{"formula": "Pt2Co3W5", "sg": "P4/mmm", "case": "+1.5% shear strain between [001] and [100]", "xc": "DFT (LDA)", "electronic density of states near the Fermi level (within about 0.2 eV) [states/eV per atom]": 0.622, "energy difference ΔE with respect to the unstrained lattice [meV per atom]": 1.964, "shear stress [GPa]": 3.082}
{"formula": "ordered Zr0.5Ti0.5O2", "sg": "I-4m2", "case": "+3% biaxial strain in the (001) plane", "xc": "WC", "V/N [Å3/atom]": 13.1}
{"formula": "CoNiBr4", "case": "sheet", "xc": "DFT (PBE)", "maximum local spin moment [μ_B]": 2.407}
{"formula": "ordered HgS0.5Se0.5", "sg": "P3m1", "xc": "PET-MAD-S 1.6 (machine-learned potential)", "V/N [Å3/atom]": 28.0}
{"formula": "YSc3InN5", "sg": "R3m", "case": "+3.6% biaxial strain in the (0001) plane", "xc": "DFT (PBEsol)", "unit-cell parameter a [Å]": 3.375, "c lattice constant [Å]": 38.67, "mass per unit volume [g/cm³]": 5.336, "average distance from each atom to its closest neighbor [Å]": 2.316, "shortest N nearest-neighbour distance [Å]": 2.272, "d_max from N to its first coordination shell [Å]": 2.390}
{"formula": "FeCo3", "sg": "Pm-3m", "xc": "DFT (PBE)", "V/N [Å3/atom]": 11.1}
{"formula": "SnPdAg2", "sg": "Pm", "case": "-3% uniaxial strain along [001]", "xc": "DFT (PBE)", "electronic density of states near the Fermi level (within about 0.2 eV) [states/eV per atom]": 0.344, "energy difference ΔE with respect to the unstrained lattice [meV per atom]": 4.508, "longitudinal stress in uniaxial tension (+) or compression (−) [GPa]": -2.767}
{"formula": "Ti3VO6", "sg": "Pm", "case": "+2% uniaxial strain along [010]", "xc": "DFT (PBEsol)", "magnetization M [μB/atom]": 0.01}